| formula | system | method | remark | In 1s binding energy shift in the initial-state approximation, relative to the In mean in the pristine film [eV] | In 1s binding energy shift in the initial-state approximation, relative to the same atom without the defect [eV] |
|---|---|---|---|---|---|
| a-InGaZnO4 cooled at a rate of 3 × 10¹² K/s | In atom (bonded to 5 O; 3.79 Å from the defect) at interstitial H (charge +1; as a hydroxyl; nearest metals Zn at 2.5 Å, Zn at 2.6 Å, In at 2.7 Å, Zn at 2.9 Å and Zn at 3.0 Å) | DFT-r2SCAN | not checked against measurements; a learned potential made the glass; without the cell's charged background, about 0.2 eV higher per unit of positive charge; with the core hole its sign may differ | 0.10 | 0.03 |